Relaxed structures from a DFT study of the reaction Ni(acac)2* → Ni(acac)* + acac* on Ni/Si-terminated NiSi(111) precovered with 2.6 H per nm²

They can include metastable forms and reference structures, such as a clean host or a free molecule. Learned potentials proposed many of the starting structures, and made any amorphous part.

A slab (H4Ni56Si64), relaxed in rev-vdW-DF2 with the first 68 atoms held:
124
Lattice="12.7812 0 0 -2.3901 12.0786 0 0 0 25" pbc="T T F"
Si 12.391 1.375 6
Si 5.402 4.395 6
Si 11.195 7.415 6
Si 4.207 10.434 6
Ni 7.761 0.351 6.214
Ni 0.773 3.371 6.214
Ni 6.566 6.391 6.214
Ni -0.422 9.41 6.214
Si 2.795 2.331 6.349
Si 8.588 5.351 6.349
Si 1.6 8.37 6.349
Si 7.393 11.39 6.349
Si 8.068 2.721 6.425
Si 1.08 5.741 6.425
Si 6.873 8.76 6.425
Si -0.115 11.78 6.425
Ni 10.09 1.681 6.56
Ni 3.102 4.701 6.56
Ni 8.895 7.721 6.56
Ni 1.907 10.74 6.56
Si 5.46 0.657 6.774
Si 11.253 3.677 6.774
Si 4.265 6.697 6.774
Si 10.058 9.716 6.774
Ni 4.741 2.824 7.511
Ni 10.534 5.844 7.511
Ni 3.546 8.863 7.511
Ni 9.339 11.883 7.511
Ni 1.213 1.257 7.78
Ni 7.007 4.277 7.78
Ni 0.018 7.296 7.78
Ni 5.811 10.316 7.78
Si 7.483 0.404 8.517
Si 0.494 3.424 8.517
Si 6.288 6.443 8.517
Si -0.701 9.463 8.517
Ni 8.646 2.4 8.731
Ni 1.658 5.42 8.731
Ni 7.451 8.439 8.731
Ni 0.463 11.459 8.731
Si 10.668 1.36 8.866
Si 3.16 1.75 8.942
Si 3.68 4.379 8.866
Si 8.953 4.77 8.942
Si 9.473 7.399 8.866
Si 1.965 7.789 8.942
Si 2.485 10.419 8.866
Si 7.758 10.809 8.942
Ni 5.182 0.71 9.077
Ni 10.975 3.73 9.077
Ni 3.987 6.749 9.077
Ni 9.78 9.769 9.077
Si 6.345 2.706 9.291
Si -0.643 5.725 9.291
Si 5.15 8.745 9.291
Si -1.838 11.765 9.291
Ni -0.167 1.853 10.028
Ni 5.627 4.873 10.028
Ni -1.362 7.892 10.028
Ni 4.432 10.912 10.028
Ni 9.087 0.286 10.296
Ni 2.099 3.305 10.296
Ni 7.892 6.325 10.296
Ni 0.903 9.345 10.296
Si 8.368 2.453 11.033
Si 1.38 5.472 11.033
Si 7.173 8.492 11.033
Si 0.185 11.512 11.033
Ni 3.731 1.427 11.224
Ni 9.513 4.444 11.234
Ni 8.343 10.506 11.218
Ni 2.529 7.494 11.286
Si 5.752 0.38 11.439
Si 11.536 3.39 11.414
Si 4.533 6.394 11.418
Si 10.354 9.431 11.42
Si 2.85 9.85 11.397
Si 11.031 0.79 11.472
Ni 6.048 2.738 11.544
Si 4.027 3.79 11.5
Si 9.815 6.822 11.485
Ni -0.943 5.765 11.571
Ni 4.888 8.793 11.619
Ni -2.125 11.806 11.585
Si 6.067 10.768 11.734
Si 1.448 1.725 11.796
Si 7.222 4.745 11.795
Si 0.227 7.762 11.769
Ni 0.699 3.912 12.544
Ni 6.477 6.925 12.535
Ni -0.499 9.957 12.587
Ni 7.655 0.864 12.676
Ni 9.933 2.342 12.84
Ni 8.737 8.405 12.84
Ni 1.77 11.375 12.806
Ni 2.936 5.343 12.871
Si 3.424 1.321 13.632
Si 9.197 4.4 13.634
Ni 3.256 9.439 13.584
Si 8.1 10.503 13.598
Ni 11.522 0.498 13.702
Ni 4.565 3.434 13.721
Ni 10.294 6.506 13.708
Si 2.112 7.383 13.671
Si 6.643 2.518 13.846
Si -0.563 5.359 13.934
Ni -0.191 7.64 13.941
Ni 5.685 10.521 13.897
Ni 1.057 1.636 13.984
Si 11.885 2.848 14.011
Ni 6.868 4.736 14
Si 4.882 5.816 14.034
Si 5.073 8.239 13.983
Si 10.68 8.897 14.014
Si -1.699 11.449 13.961
Si 3.697 11.707 14.062
Si 2.329 3.508 14.221
Si 8.093 6.633 14.215
Si 9.28 0.546 14.281
Si 1.087 9.656 14.273
H 6.064 9.211 14.881
H 5.869 0.201 15.44
H 9.053 0.796 15.747
H 0.84 9.992 15.719
